Computed values

Compound & System & Functional & Remark & log10 D (cm²/s) at 100 °C, q = +1 & log10 D (cm²/s) at 200 °C, q = +1 & log10 D (cm²/s) at 300 °C, q = +1 & log10 D (cm²/s) at 400 °C, q = +1 \\
\hline
interstitial H in amorphous Ga-Zn oxide (Ga:Zn = 5:1) & 174-atom sample no. 5 & HISS + transition-state theory with r²SCAN prefactors & a learned potential made the glass; the activation energy is too high, to judge by measurements & -17.3 & -14.1 & -12.0 & -10.5 \\
interstitial H in amorphous In-Ga-Zn oxide (In:Ga:Zn = 3:2:1) & 174-atom sample no. 2 & HISS + transition-state theory with r²SCAN prefactors & a learned potential made the glass; the activation energy is too high, to judge by measurements & -15.8 & -12.8 & -10.8 & -9.5 \\